Calculated properties

crystal; space group; case; method; remark; volume difference from the pure host crystal per sulfur atom [Å³]
wolfram; Im-3m, #229; periodically ordered alloy containing 1 S_W per 16 W lattice sites, P4mm W15S simulation cell, zero net charge; r2SCAN meta-GGA; good to about 1 Å³; -0.5